First-principles data

crystal & case & functional & remark & ΔE vs. wurtzite (B4) [meV per formula unit] \\
\hline
lanthanum-doped zinc blende Ga₀.₇₅Sc₀.₂₅N, 2.08 at.% on the cation sublattice & fully relaxed, single Ga₃₅Sc₁₂LaN₄₈ SQS & r2SCAN & not checked against measurements & 59.5 \\
halite-type AlN with dysprosium replacing 8.33% of the host cations & fully relaxed, single Al₄₄Dy₄N₄₈ SQS & r²SCAN+rVV10 & this method missed its lab check & 353.8 \\
AlN:Ga (16.7 cat%), layered hexagonal structure with the layers fixed flat & fully relaxed, single Al₄₀Ga₈N₄₈ SQS & r²SCAN+rVV10 & not checked against measurements & 289.1 \\
sphalerite-type GaN with 2.08% Zn occupancy of the cation sites and 2.08% O occupancy of the anion sites & fully relaxed, single Ga₄₇ZnN₄₇O SQS & r²SCAN+rVV10 & not checked against measurements & 13.9 \\
erbium-doped zinc blende GaN, 16.7 at.% on the cation sublattice & fully relaxed, single Ga₄₀Er₈N₄₈ SQS & PBEsol & not checked against measurements & 39.5 \\
layered hexagonal (held flat) AlN with Yb on 4.17% of the cation sites & stress-free, one quasi-random Al46Yb2N48 cell & PBEsol & not checked against measurements & 179.3 \\
Ga₀.₇₅Sc₀.₂₅N:Y (8.33 cat%), layered hexagonal structure with the layers fixed flat & fully relaxed, single Ga₃₂Sc₁₂Y₄N₄₈ SQS & PBEsol & not checked against measurements & 198.2 \\
rock salt GaN with B on 2.08% of the cation sites & stress-free, one quasi-random Ga47BN48 cell & HSE06 on r²SCAN+rVV10 geometries & the same calculation in r2SCAN+rVV10 missed its lab check & 946.8 \\
zinc blende GaN with Ti on 18.8% of the cation sites and compensating vacancies on 6.25% of the cation sites & stress-free, one quasi-random Ga36Ti9N48 cell & r2SCAN & not checked against measurements & 32.7 \\
scandium-doped zinc blende AlN, 33.3 at.% on the cation sublattice & fully relaxed, single Al₃₂Sc₁₆N₄₈ SQS & PBEsol & not checked against measurements & 98.9 \\
halite-type Al₀.₇₅Sc₀.₂₅N with lutetium replacing 2.08% of the host cations & fully relaxed, single Al₃₅Sc₁₂LuN₄₈ SQS & r2SCAN & the same calculation in r2SCAN+rVV10 missed its lab check & 204.8 \\
planar-constrained hexagonal h-AlN with 25% of the cations replaced by Mg and 25% by Zr & fully relaxed, single Al₂₄Mg₁₂Zr₁₂N₄₈ SQS & r2SCAN & not checked against measurements & 51.9 \\